Computed values

TaSbNb<sub>2</sub>C<sub>2</sub>S<sub>2</sub> (Pmn2<sub>1</sub>), SL with (m, n) = (2, 2) / GGA-PBEsol / D(E) averaged from about 0.4 eV below to about 0.4 eV above E<sub>F</sub> 0.451 states/eV per atom
AgGaO<sub>2</sub> (silver gallate) (P3m1) / DFT-LDA (remark: doubtful) / D(E) averaged from about 0.4 eV below to about 0.4 eV above E<sub>F</sub> 0.187 states/eV per atom
TaNbS<sub>2</sub>F<sub>4</sub> (P4/mmm), SL with (m, n) = (2, 2) / GGA-PBE / D(E) averaged from about 0.4 eV below to about 0.4 eV above E<sub>F</sub> 0.446 states/eV per atom
MnFeCo2Pt2Ni2 (P4/mmm), 2 + 2 superlattice / GGA-PBE / D(E) averaged from about 0.4 eV below to about 0.4 eV above E<sub>F</sub> 0.952 states/eV per atom / spin polarization near E<sub>F</sub> -22.15 % / largest atomic spin magnetic moment 3.232 μB
Hf<sub>2</sub>Zr<sub>2</sub>CN<sub>3</sub> (Cm), SL with (m, n) = (4, 4) / GGA-PBEsol / D(E) averaged from about 0.4 eV below to about 0.4 eV above E<sub>F</sub> 0.271 states/eV per atom
Pd<sub>2</sub>SiGe (P2<sub>1</sub>/c), SL with (m, n) = (2, 2) / rSCAN / D(E) averaged from about 0.4 eV below to about 0.4 eV above E<sub>F</sub> 0.297 states/eV per atom
Hf<sub>2</sub>WMoSi<sub>4</sub> (Pmm2) / GGA-PBE / D(E) averaged from about 0.4 eV below to about 0.4 eV above E<sub>F</sub> 0.461 states/eV per atom
NiPtFe<sub>2</sub> (P4/mmm), SL with (m, n) = (4, 4) / GGA-PBE / D(E) averaged from about 0.4 eV below to about 0.4 eV above E<sub>F</sub> 0.844 states/eV per atom / spin polarization near E<sub>F</sub> -51.29 % / largest atomic spin magnetic moment 2.857 μB
fluorite-type cobalt disilicide / DFT-LDA / D(E) averaged from about 0.4 eV below to about 0.4 eV above E<sub>F</sub> 0.350 states/eV per atom
ErThAu<sub>2</sub> (Pmma), SL with (m, n) = (1, 1) / r2SCAN meta-GGA / D(E) averaged from about 0.4 eV below to about 0.4 eV above E<sub>F</sub> 1.404 states/eV per atom / spin polarization near E<sub>F</sub> -49.13 % / largest atomic spin magnetic moment 2.785 μB
HfZrCN (Pm), SL with (m, n) = (2, 2) / WC (remark: doubtful: the k-mesh, or the interpolation on it, may be too coarse) / D(E) averaged from about 0.4 eV below to about 0.4 eV above E<sub>F</sub> 0.267 states/eV per atom
Ti<sub>2</sub>InN MAX phase / r2SCAN meta-GGA / D(E) averaged from about 0.4 eV below to about 0.4 eV above E<sub>F</sub> 0.504 states/eV per atom
NaInI<sub>4</sub> (sodium tetraiodoindate) (P3m1) / DFT-LDA / D(E) averaged from about 0.4 eV below to about 0.4 eV above E<sub>F</sub> 0.708 states/eV per atom
NiSi2 (Fm-3m) / GGA-PBE / D(E) averaged from about 0.4 eV below to about 0.4 eV above E<sub>F</sub> 0.295 states/eV per atom
CoNiCu (P3m1) / r2SCAN meta-GGA / D(E) averaged from about 0.4 eV below to about 0.4 eV above E<sub>F</sub> 0.879 states/eV per atom / spin polarization near E<sub>F</sub> -68.84 % / largest atomic spin magnetic moment 2.004 μB
TiTa<sub>2</sub>VC<sub>2</sub> (Pm) / GGA-PBE / D(E) averaged from about 0.4 eV below to about 0.4 eV above E<sub>F</sub> 0.475 states/eV per atom
MoWSi<sub>2</sub>C<sub>4</sub> (P3m1), SL with (m, n) = (1, 1) / PBE+SOC / D(E) averaged from about 0.4 eV below to about 0.4 eV above E<sub>F</sub> 0.422 states/eV per atom
ZnCdTi2C2Se2 (Pmm2, orthorhombic), 2 + 2 superlattice / DFT-LDA / D(E) averaged from about 0.4 eV below to about 0.4 eV above E<sub>F</sub> 0.173 states/eV per atom
MoN (molybdenum mononitride) (P6<sub>3</sub>/mmc) / DFT-LDA / D(E) averaged from about 0.4 eV below to about 0.4 eV above E<sub>F</sub> 0.393 states/eV per atom
TaNbCN (Pmm2), SL with (m, n) = (2, 2) / GGA-PBE / D(E) averaged from about 0.4 eV below to about 0.4 eV above E<sub>F</sub> 0.522 states/eV per atom
Cd<sub>2</sub>TeSe (P4/nmm), SL with (m, n) = (4, 4) / PW91 (remark: doubtful: the k-mesh, or the interpolation on it, may be too coarse) / D(E) averaged from about 0.4 eV below to about 0.4 eV above E<sub>F</sub> 0.249 states/eV per atom
LaYRh<sub>2</sub>As<sub>2</sub> (Imm2), SL with (m, n) = (1, 1) / LAK / D(E) averaged from about 0.4 eV below to about 0.4 eV above E<sub>F</sub> 0.487 states/eV per atom
AlAs (aluminium arsenide) (P6<sub>3</sub>mc) / GGA-PBE / D(E) averaged from about 0.4 eV below to about 0.4 eV above E<sub>F</sub> 0.440 states/eV per atom
AuCu<sub>2</sub> (P-3m1) / GGA-PBE / D(E) averaged from about 0.4 eV below to about 0.4 eV above E<sub>F</sub> 0.284 states/eV per atom